Relaxed structures from a DFT study of Al(CH3CH(CH2)CH3)3Cl adsorbed on Al-terminated D023-ZrAl3(110)

They can include metastable forms and reference structures, such as a clean host or a free molecule. Learned potentials proposed many of the starting structures, and made any amorphous part.

A slab (Al111C12ClH27Zr30), relaxed in rev-vdW-DF2 with the first 80 atoms held:
181
Lattice="16.5987 0 0 -7.5872 14.7631 0 0 0 30" pbc="T T F"
Al 8.299 0 6
Al 15.389 0.738 6
Al 5.881 1.476 6
Al 12.971 2.215 6
Al 3.462 2.953 6
Al 10.552 3.691 6
Al 1.044 4.429 6
Al 8.134 5.167 6
Al -1.375 5.905 6
Al 5.715 6.643 6
Al -3.794 7.382 6
Al 3.296 8.12 6
Al 10.386 8.858 6
Al 0.878 9.596 6
Al 7.968 10.334 6
Al -1.541 11.072 6
Al 5.549 11.81 6
Al -3.959 12.549 6
Al 3.131 13.287 6
Al -6.378 14.025 6
Al 3.546 0.37 7.417
Zr 10.692 1.2 7.417
Zr 1.07 1.753 7.417
Al 8.216 2.583 7.417
Al -1.292 3.323 7.417
Zr 5.854 4.153 7.417
Zr 12.831 4.705 7.417
Al 3.379 5.535 7.417
Al 10.47 6.275 7.417
Zr 1.017 7.105 7.417
Zr 7.994 7.658 7.417
Al -1.458 8.488 7.417
Al 5.633 9.228 7.417
Zr -3.82 10.058 7.417
Zr 3.157 10.611 7.417
Al 10.303 11.441 7.417
Al 0.796 12.181 7.417
Zr 7.942 13.011 7.417
Zr -1.68 13.563 7.417
Al 5.466 14.393 7.417
Al 8.299 0 8.834
Al 15.389 0.738 8.834
Al 5.881 1.476 8.834
Al 12.971 2.215 8.834
Al 3.462 2.953 8.834
Al 10.552 3.691 8.834
Al 1.044 4.429 8.834
Al 8.134 5.167 8.834
Al -1.375 5.905 8.834
Al 5.715 6.643 8.834
Al -3.794 7.382 8.834
Al 3.296 8.12 8.834
Al 10.386 8.858 8.834
Al 0.878 9.596 8.834
Al 7.968 10.334 8.834
Al -1.541 11.072 8.834
Al 5.549 11.81 8.834
Al -3.959 12.549 8.834
Al 3.131 13.287 8.834
Al -6.378 14.025 8.834
Zr 3.488 0.276 10.25
Al 10.634 1.106 10.25
Al 1.127 1.846 10.25
Zr 8.273 2.676 10.25
Zr -1.349 3.229 10.25
Al 5.797 4.059 10.25
Al 12.889 4.799 10.25
Zr 3.436 5.629 10.25
Zr 10.413 6.182 10.25
Al 0.96 7.012 10.25
Al 8.051 7.752 10.25
Zr -1.401 8.582 10.25
Zr 5.576 9.134 10.25
Al -3.877 9.964 10.25
Al 3.214 10.704 10.25
Zr 10.36 11.534 10.25
Zr 0.738 12.087 10.25
Al 7.885 12.917 10.25
Al -1.623 13.657 10.25
Zr 5.523 14.487 10.25
Al 8.302 -0.001 11.582
Al 5.884 1.475 11.562
Al 3.465 2.948 11.617
Al 1.044 4.427 11.578
Al -1.378 5.906 11.564
Al -3.796 7.384 11.581
Al 10.385 8.859 11.582
Al 7.967 10.334 11.583
Al 5.549 11.811 11.583
Al 3.132 13.285 11.582
Al 15.374 0.749 11.718
Al 12.988 2.206 11.721
Al 10.537 3.699 11.717
Al 8.149 5.157 11.718
Al 5.699 6.648 11.715
Al 3.312 8.106 11.72
Al 0.861 9.606 11.718
Al -1.526 11.063 11.719
Al -3.975 12.561 11.719
Al -6.362 14.02 11.715
Zr 1.076 1.77 13.035
Zr 5.853 4.133 13.039
Zr 12.83 4.72 13.046
Zr 1.003 7.095 13.036
Zr -1.669 13.571 13.047
Zr 10.691 1.189 13.051
Zr 7.995 7.666 13.053
Zr -3.83 10.053 13.051
Zr 3.163 10.616 13.052
Zr 7.938 13.005 13.055
Al 3.51 0.328 13.41
Al 8.273 2.662 13.408
Al -1.335 3.26 13.408
Al 3.402 5.563 13.421
Al 10.415 6.197 13.412
Al -1.414 8.573 13.413
Al 5.576 9.136 13.437
Al 10.352 11.529 13.428
Al 0.75 12.097 13.412
Al 5.521 14.477 13.423
Al 5.905 1.474 14.2
Al -1.394 5.928 14.21
Al 12.794 7.386 14.229
Al 10.382 8.86 14.231
Al 7.965 10.334 14.232
Al 5.549 11.809 14.232
Al 3.134 13.285 14.231
Al 0.719 14.758 14.231
Al 1.013 4.432 14.277
Al 3.455 2.946 14.407
Al 5.692 6.619 14.545
Al -3.963 12.569 14.548
Al -6.359 14.049 14.546
Al 15.397 0.76 14.553
Al 12.985 2.218 14.558
Al 10.545 3.697 14.554
Al 8.132 5.154 14.552
Al 3.286 8.089 14.551
Al 0.868 9.591 14.556
Al -1.531 11.069 14.556
H 1.567 5.072 16.302
H -0.912 5.681 16.311
H 0.494 3.578 16.353
Cl 3.68 2.83 16.748
C 0.813 4.496 16.894
H 1.998 0.592 17.174
C -0.372 5.382 17.262
H 3.303 6.272 17.301
H 0.794 7.224 17.262
H -0.323 1.667 17.404
H 5.751 6.626 17.353
H -1.784 3.749 17.579
H 5.383 4.889 17.561
C 0.063 6.699 17.899
H -6.164 13.849 17.944
C 5.277 5.882 18.021
H -0.801 7.366 18.047
C 1.842 0.087 18.143
H 15.693 0.129 18.09
C -1.423 4.652 18.095
H 4.195 8.395 18.208
C -0.445 1.098 18.344
Al 2.086 3.741 18.305
H -2.288 5.305 18.287
C 3.813 6.239 18.29
H -4.754 14.717 18.602
H 0.531 6.525 18.88
C 3.726 7.652 18.876
C 0.905 0.903 19.037
H 15.445 1.653 18.978
H 5.851 5.885 18.963
H 2.681 7.956 19.039
H -1.007 4.341 19.067
C 3.138 5.178 19.193
C 1.535 2.236 19.489
H 4.244 7.696 19.848
H 0.713 0.293 19.942
H 3.896 4.733 19.864
H 2.424 5.679 19.877
H 2.45 2.008 20.073
H 0.855 2.71 20.228

A slab (Al111C12ClH27Zr30), relaxed in rev-vdW-DF2 with the first 80 atoms held:
181
Lattice="16.5987 0 0 -7.5872 14.7631 0 0 0 30" pbc="T T F"
Al 8.299 0 6
Al 15.389 0.738 6
Al 5.881 1.476 6
Al 12.971 2.215 6
Al 3.462 2.953 6
Al 10.552 3.691 6
Al 1.044 4.429 6
Al 8.134 5.167 6
Al -1.375 5.905 6
Al 5.715 6.643 6
Al -3.794 7.382 6
Al 3.296 8.12 6
Al 10.386 8.858 6
Al 0.878 9.596 6
Al 7.968 10.334 6
Al -1.541 11.072 6
Al 5.549 11.81 6
Al -3.959 12.549 6
Al 3.131 13.287 6
Al -6.378 14.025 6
Al 3.546 0.37 7.417
Zr 10.692 1.2 7.417
Zr 1.07 1.753 7.417
Al 8.216 2.583 7.417
Al -1.292 3.323 7.417
Zr 5.854 4.153 7.417
Zr 12.831 4.705 7.417
Al 3.379 5.535 7.417
Al 10.47 6.275 7.417
Zr 1.017 7.105 7.417
Zr 7.994 7.658 7.417
Al -1.458 8.488 7.417
Al 5.633 9.228 7.417
Zr -3.82 10.058 7.417
Zr 3.157 10.611 7.417
Al 10.303 11.441 7.417
Al 0.796 12.181 7.417
Zr 7.942 13.011 7.417
Zr -1.68 13.563 7.417
Al 5.466 14.393 7.417
Al 8.299 0 8.834
Al 15.389 0.738 8.834
Al 5.881 1.476 8.834
Al 12.971 2.215 8.834
Al 3.462 2.953 8.834
Al 10.552 3.691 8.834
Al 1.044 4.429 8.834
Al 8.134 5.167 8.834
Al -1.375 5.905 8.834
Al 5.715 6.643 8.834
Al -3.794 7.382 8.834
Al 3.296 8.12 8.834
Al 10.386 8.858 8.834
Al 0.878 9.596 8.834
Al 7.968 10.334 8.834
Al -1.541 11.072 8.834
Al 5.549 11.81 8.834
Al -3.959 12.549 8.834
Al 3.131 13.287 8.834
Al -6.378 14.025 8.834
Zr 3.488 0.276 10.25
Al 10.634 1.106 10.25
Al 1.127 1.846 10.25
Zr 8.273 2.676 10.25
Zr -1.349 3.229 10.25
Al 5.797 4.059 10.25
Al 12.889 4.799 10.25
Zr 3.436 5.629 10.25
Zr 10.413 6.182 10.25
Al 0.96 7.012 10.25
Al 8.051 7.752 10.25
Zr -1.401 8.582 10.25
Zr 5.576 9.134 10.25
Al -3.877 9.964 10.25
Al 3.214 10.704 10.25
Zr 10.36 11.534 10.25
Zr 0.738 12.087 10.25
Al 7.885 12.917 10.25
Al -1.623 13.657 10.25
Zr 5.523 14.487 10.25
Al 8.301 0.001 11.584
Al 5.88 1.478 11.579
Al 3.465 2.957 11.583
Al 1.043 4.429 11.579
Al -1.377 5.902 11.584
Al -3.794 7.38 11.586
Al 10.386 8.857 11.586
Al 7.966 10.33 11.582
Al 5.55 11.811 11.58
Al 3.134 13.29 11.585
Al 15.364 0.753 11.72
Al 12.982 2.206 11.722
Al 10.534 3.701 11.725
Al 8.151 5.156 11.724
Al 5.703 6.651 11.722
Al 3.321 8.104 11.722
Al 0.877 9.596 11.695
Al -1.531 11.065 11.694
Al -3.978 12.558 11.705
Al -6.38 14.026 11.69
Zr 1.072 1.776 13.041
Zr 1.016 7.083 13.044
Zr 3.178 10.619 13.042
Zr 7.924 12.998 13.044
Zr -1.68 13.562 13.03
Zr 10.681 1.188 13.055
Zr 5.849 4.137 13.053
Zr 12.835 4.718 13.054
Zr 8.005 7.667 13.055
Zr -3.816 10.063 13.054
Al 3.481 0.258 13.419
Al 8.256 2.65 13.422
Al -1.342 3.251 13.408
Al 3.428 5.605 13.408
Al 10.425 6.201 13.421
Al -1.394 8.581 13.439
Al 5.593 9.149 13.41
Al 0.739 12.078 13.411
Al 5.506 14.468 13.408
Al 10.383 11.561 13.457
Al 5.866 1.451 14.23
Al 3.466 2.939 14.231
Al 1.043 4.429 14.233
Al -1.377 5.913 14.233
Al -3.787 7.398 14.235
Al 10.399 8.877 14.235
Al 7.983 10.337 14.228
Al 5.549 11.809 14.233
Al 3.121 13.281 14.235
Al 0.696 14.742 14.233
Al 0.924 9.569 14.496
Al -6.43 14.067 14.483
Al 15.366 0.752 14.551
Al 12.978 2.208 14.554
Al 10.537 3.696 14.559
Al 8.145 5.154 14.559
Al 5.706 6.645 14.556
Al 3.317 8.106 14.553
Al -1.53 11.065 14.555
Al -3.922 12.557 14.648
H -0.952 11.999 16.331
H 0.438 9.929 16.647
H -2.076 10.573 16.711
H 5.156 0.679 16.799
H 7.371 1.859 17
Cl -4.176 12.836 16.951
C -1.255 11.225 17.08
H 6.019 2.958 17.383
H 1.33 12.12 17.444
C -0.043 10.424 17.545
H -0.384 14.185 17.482
C 6.547 2.047 17.711
C 5.605 0.84 17.806
H -1.184 8.624 18.01
C 1.037 11.323 18.146
H -3.905 10.035 18.177
C -1.225 14.322 18.193
Al -2.188 12.576 18.307
H 1.937 10.744 18.399
H 3.921 2.064 18.477
C -0.434 9.28 18.478
H 7.004 2.253 18.693
H 0.444 8.669 18.736
H 3.722 0.327 18.805
C 4.456 1.146 18.77
H 0.675 11.804 19.071
H 11.468 9.303 19.236
C -4.179 9.858 19.229
H -0.739 14.497 19.176
H -0.866 9.671 19.413
H -5.067 11.784 19.521
H -3.409 9.205 19.672
H 4.844 1.295 19.791
C -4.295 11.166 20.017
C -2.976 11.963 20.023
H -2.207 11.365 20.556
H -3.11 12.867 20.648
H 10.856 10.343 21.445
C -4.781 10.88 21.443
H -4.046 10.261 21.982
H -4.911 11.813 22.012

A slab (Al111C12ClH27Zr30), relaxed in rev-vdW-DF2 with the first 80 atoms held:
181
Lattice="16.5987 0 0 -7.5872 14.7631 0 0 0 30" pbc="T T F"
Al 8.299 0 6
Al 15.389 0.738 6
Al 5.881 1.476 6
Al 12.971 2.215 6
Al 3.462 2.953 6
Al 10.552 3.691 6
Al 1.044 4.429 6
Al 8.134 5.167 6
Al -1.375 5.905 6
Al 5.715 6.643 6
Al -3.794 7.382 6
Al 3.296 8.12 6
Al 10.386 8.858 6
Al 0.878 9.596 6
Al 7.968 10.334 6
Al -1.541 11.072 6
Al 5.549 11.81 6
Al -3.959 12.549 6
Al 3.131 13.287 6
Al -6.378 14.025 6
Al 3.546 0.37 7.417
Zr 10.692 1.2 7.417
Zr 1.07 1.753 7.417
Al 8.216 2.583 7.417
Al -1.292 3.323 7.417
Zr 5.854 4.153 7.417
Zr 12.831 4.705 7.417
Al 3.379 5.535 7.417
Al 10.47 6.275 7.417
Zr 1.017 7.105 7.417
Zr 7.994 7.658 7.417
Al -1.458 8.488 7.417
Al 5.633 9.228 7.417
Zr -3.82 10.058 7.417
Zr 3.157 10.611 7.417
Al 10.303 11.441 7.417
Al 0.796 12.181 7.417
Zr 7.942 13.011 7.417
Zr -1.68 13.563 7.417
Al 5.466 14.393 7.417
Al 8.299 0 8.834
Al 15.389 0.738 8.834
Al 5.881 1.476 8.834
Al 12.971 2.215 8.834
Al 3.462 2.953 8.834
Al 10.552 3.691 8.834
Al 1.044 4.429 8.834
Al 8.134 5.167 8.834
Al -1.375 5.905 8.834
Al 5.715 6.643 8.834
Al -3.794 7.382 8.834
Al 3.296 8.12 8.834
Al 10.386 8.858 8.834
Al 0.878 9.596 8.834
Al 7.968 10.334 8.834
Al -1.541 11.072 8.834
Al 5.549 11.81 8.834
Al -3.959 12.549 8.834
Al 3.131 13.287 8.834
Al -6.378 14.025 8.834
Zr 3.488 0.276 10.25
Al 10.634 1.106 10.25
Al 1.127 1.846 10.25
Zr 8.273 2.676 10.25
Zr -1.349 3.229 10.25
Al 5.797 4.059 10.25
Al 12.889 4.799 10.25
Zr 3.436 5.629 10.25
Zr 10.413 6.182 10.25
Al 0.96 7.012 10.25
Al 8.051 7.752 10.25
Zr -1.401 8.582 10.25
Zr 5.576 9.134 10.25
Al -3.877 9.964 10.25
Al 3.214 10.704 10.25
Zr 10.36 11.534 10.25
Zr 0.738 12.087 10.25
Al 7.885 12.917 10.25
Al -1.623 13.657 10.25
Zr 5.523 14.487 10.25
Al 5.878 1.473 11.585
Al 3.462 2.952 11.579
Al 1.046 4.433 11.582
Al -1.374 5.905 11.579
Al -3.794 7.384 11.586
Al 10.388 8.862 11.585
Al 7.968 10.335 11.58
Al 5.547 11.806 11.583
Al 3.131 13.286 11.584
Al 0.71 14.762 11.584
Al 15.391 0.737 11.691
Al 12.989 2.203 11.705
Al 10.541 3.697 11.694
Al 8.133 5.167 11.691
Al 5.689 6.659 11.722
Al 3.308 8.112 11.722
Al 0.859 9.607 11.724
Al -1.524 11.062 11.725
Al -3.972 12.556 11.722
Al -6.353 14.01 11.72
Zr 10.693 1.201 13.042
Zr 1.088 1.765 13.043
Zr 5.834 4.141 13.042
Zr 12.83 4.703 13.04
Zr 7.994 7.681 13.042
Zr 7.938 12.988 13.043
Zr 1.006 7.095 13.053
Zr -3.825 10.044 13.055
Zr 3.16 10.624 13.055
Zr -1.671 13.573 13.055
Al 3.505 0.294 13.408
Al 8.272 2.683 13.428
Al -1.365 3.211 13.438
Al 3.418 5.612 13.408
Al 10.405 6.176 13.427
Al -1.417 8.557 13.425
Al 5.581 9.157 13.409
Al 10.351 11.51 13.408
Al 0.751 12.108 13.422
Al 5.533 14.511 13.443
Al 8.312 0.015 14.232
Al 5.89 1.479 14.234
Al 3.462 2.953 14.233
Al 1.031 4.426 14.228
Al -1.389 5.884 14.229
Al 12.794 7.36 14.236
Al 10.387 8.846 14.235
Al 7.966 10.333 14.233
Al 5.545 11.824 14.231
Al 3.141 13.307 14.232
Al 15.445 0.705 14.484
Al 8.085 5.196 14.487
Al 12.949 2.232 14.645
Al 10.546 3.688 14.555
Al 5.694 6.655 14.552
Al 3.303 8.113 14.555
Al 0.863 9.603 14.559
Al -1.529 11.063 14.56
Al -3.969 12.553 14.555
Al -6.355 14.01 14.551
H 11.128 4.416 16.494
H 8.634 4.913 16.53
H 10.15 2.844 16.591
Cl 13.263 2.06 16.958
H -1.394 6.068 17.01
C 10.415 3.8 17.096
H 10.536 0.581 17.228
H -1.73 4.334 17.297
H 12.765 5.692 17.256
C 9.18 4.609 17.479
H 10.251 6.509 17.565
H 7.87 2.883 17.719
C -1.784 5.338 17.744
H 2.072 13.948 17.894
H -2.86 7.855 17.967
C 9.964 0.225 18.103
H 9.048 0.832 18.181
C 13.391 5.7 18.175
C 9.533 5.927 18.165
C 8.158 3.793 18.267
H 8.634 6.544 18.313
H 7.247 4.383 18.449
H 5.12 14.569 18.416
Al 11.766 3.152 18.502
H -1.102 5.36 18.611
C -3.238 7.135 18.714
H 12.339 7.437 18.99
H 4.216 13.159 19.015
H 8.567 3.486 19.242
C 12.838 4.676 19.195
H 9.988 5.746 19.152
C 4.48 14.206 19.234
C 10.81 0.305 19.379
H -2.608 7.22 19.615
C 11.148 1.759 19.782
H 13.665 4.309 19.831
H 12.159 5.196 19.9
H 10.239 2.216 20.227
H 5.077 14.217 20.159
H 2.621 14.619 20.193
H 11.876 1.734 20.615

A slab (Al111C12ClH27Zr30), relaxed in rev-vdW-DF2 with the first 80 atoms held:
181
Lattice="16.5987 0 0 -7.5872 14.7631 0 0 0 30" pbc="T T F"
Al 8.299 0 6
Al 15.389 0.738 6
Al 5.881 1.476 6
Al 12.971 2.215 6
Al 3.462 2.953 6
Al 10.552 3.691 6
Al 1.044 4.429 6
Al 8.134 5.167 6
Al -1.375 5.905 6
Al 5.715 6.643 6
Al -3.794 7.382 6
Al 3.296 8.12 6
Al 10.386 8.858 6
Al 0.878 9.596 6
Al 7.968 10.334 6
Al -1.541 11.072 6
Al 5.549 11.81 6
Al -3.959 12.549 6
Al 3.131 13.287 6
Al -6.378 14.025 6
Al 3.546 0.37 7.417
Zr 10.692 1.2 7.417
Zr 1.07 1.753 7.417
Al 8.216 2.583 7.417
Al -1.292 3.323 7.417
Zr 5.854 4.153 7.417
Zr 12.831 4.705 7.417
Al 3.379 5.535 7.417
Al 10.47 6.275 7.417
Zr 1.017 7.105 7.417
Zr 7.994 7.658 7.417
Al -1.458 8.488 7.417
Al 5.633 9.228 7.417
Zr -3.82 10.058 7.417
Zr 3.157 10.611 7.417
Al 10.303 11.441 7.417
Al 0.796 12.181 7.417
Zr 7.942 13.011 7.417
Zr -1.68 13.563 7.417
Al 5.466 14.393 7.417
Al 8.299 0 8.834
Al 15.389 0.738 8.834
Al 5.881 1.476 8.834
Al 12.971 2.215 8.834
Al 3.462 2.953 8.834
Al 10.552 3.691 8.834
Al 1.044 4.429 8.834
Al 8.134 5.167 8.834
Al -1.375 5.905 8.834
Al 5.715 6.643 8.834
Al -3.794 7.382 8.834
Al 3.296 8.12 8.834
Al 10.386 8.858 8.834
Al 0.878 9.596 8.834
Al 7.968 10.334 8.834
Al -1.541 11.072 8.834
Al 5.549 11.81 8.834
Al -3.959 12.549 8.834
Al 3.131 13.287 8.834
Al -6.378 14.025 8.834
Zr 3.488 0.276 10.25
Al 10.634 1.106 10.25
Al 1.127 1.846 10.25
Zr 8.273 2.676 10.25
Zr -1.349 3.229 10.25
Al 5.797 4.059 10.25
Al 12.889 4.799 10.25
Zr 3.436 5.629 10.25
Zr 10.413 6.182 10.25
Al 0.96 7.012 10.25
Al 8.051 7.752 10.25
Zr -1.401 8.582 10.25
Zr 5.576 9.134 10.25
Al -3.877 9.964 10.25
Al 3.214 10.704 10.25
Zr 10.36 11.534 10.25
Zr 0.738 12.087 10.25
Al 7.885 12.917 10.25
Al -1.623 13.657 10.25
Zr 5.523 14.487 10.25
Al 5.879 1.475 11.578
Al 3.46 2.954 11.58
Al 1.043 4.43 11.583
Al -1.373 5.905 11.583
Al -3.79 7.384 11.584
Al 10.386 8.86 11.585
Al 7.966 10.334 11.584
Al 5.549 11.809 11.583
Al 3.132 13.284 11.583
Al 0.712 14.759 11.585
Al 15.379 0.745 11.719
Al 12.989 2.204 11.702
Al 10.545 3.696 11.698
Al 8.142 5.162 11.702
Al 5.696 6.656 11.708
Al 3.308 8.113 11.72
Al 0.858 9.609 11.723
Al -1.526 11.064 11.723
Al -3.974 12.558 11.724
Al -6.358 14.012 11.723
Zr 10.696 1.189 13.039
Zr 1.085 1.763 13.05
Zr 5.845 4.156 13.036
Zr 12.84 4.707 13.045
Zr 7.987 7.659 13.05
Zr 7.94 12.991 13.05
Zr 1.002 7.097 13.051
Zr -3.83 10.044 13.056
Zr 3.158 10.627 13.051
Zr -1.672 13.579 13.055
Al 3.504 0.297 13.424
Al -1.33 3.242 13.406
Al 3.416 5.617 13.397
Al -1.418 8.563 13.417
Al 5.579 9.157 13.397
Al 10.35 11.511 13.42
Al 0.749 12.112 13.416
Al 5.521 14.464 13.407
Al 8.293 2.714 13.457
Al 10.383 6.14 13.485
Al 8.305 0.023 14.234
Al 5.896 1.496 14.226
Al 3.475 2.962 14.228
Al 1.044 4.43 14.233
Al -1.385 5.899 14.234
Al 12.787 7.367 14.232
Al 10.379 8.835 14.234
Al 7.967 10.318 14.234
Al 5.549 11.809 14.235
Al 3.133 13.299 14.235
Al 15.397 0.733 14.538
Al 13.007 2.192 14.513
Al 5.676 6.667 14.515
Al 3.294 8.121 14.544
Al 10.614 3.65 14.583
Al 0.863 9.606 14.555
Al -1.529 11.068 14.558
Al -3.968 12.555 14.558
Al -6.365 14.016 14.555
Al 8.082 5.178 14.655
H 9.95 2.904 16.512
H 12.473 2.462 16.551
H 10.888 4.503 16.65
H 5.775 1.267 17.038
Cl 7.821 5.158 16.984
C 10.658 3.519 17.118
H 8.213 1.692 17.169
H 10.365 6.747 17.262
H 10.889 0.812 17.529
C 11.907 2.739 17.497
H 6.077 2.977 17.459
C 6.188 1.941 17.811
H 13.163 4.499 17.773
H -0.242 14.214 17.762
H 11.206 8.163 17.931
C 7.646 1.592 18.122
C 10.947 7.109 18.128
C 11.579 1.4 18.155
H 11.887 6.537 18.171
H 12.494 0.807 18.306
C 12.9 3.571 18.305
C 7.751 0.121 18.54
H 13.828 3.005 18.48
Al 9.292 4.105 18.537
H 8.188 7.388 18.534
H 5.565 1.818 18.713
H 1.209 14.594 18.728
H 11.103 1.548 19.137
H 9.046 8.835 19.11
C 8.234 2.552 19.187
H 12.481 3.849 19.285
C 8.84 7.776 19.331
C 10.141 6.974 19.426
H -0.405 14.708 19.468
C 9.885 5.502 19.824
H 8.918 1.987 19.851
H 7.424 2.899 19.854
H 10.824 5.086 20.244
H 10.745 7.442 20.227
H 8.279 7.732 20.277
H 9.176 5.485 20.674
